{"formula": "DyOs2 (10-11)", "sg": "No. 194", "case": "terminated by Os over DyOs", "xc": "DFT (r2SCAN)", "work function [eV]": 3.57}